Simulation summary

At the DFT-r2SCAN level, Hf2C (Fd-3m) shows an energy below which phonons contribute half of the electrical resistivity at 77 K of 16 meV.
At the DFT-r2SCAN level, rhombohedral Ta₂Nb₃Mo₂ intermetallic (No. 166) shows an energy below which phonons contribute half of the electrical resistivity at 77 K of 16 meV.
According to DFT-PBEsol, Ni8Ge2B3 (Pmmn) has an energy below which phonons contribute half of the electrical resistivity at 77 K of 15 meV.
According to DFT-r2SCAN, cubic ScNi intermetallic (No. 221) has an energy below which phonons contribute half of the electrical resistivity at 77 K of 13 meV.